Within LDA (VWN), alpha-MoB2 is found to have a density of states within about 0.4 eV of the Fermi energy of 0.501 states/eV per atom.
ordered W0.5Mo0.5C [No. 44] was studied in DFT-r2SCAN, where its density of states within about 0.4 eV of the Fermi energy equals 0.182 states/eV per atom.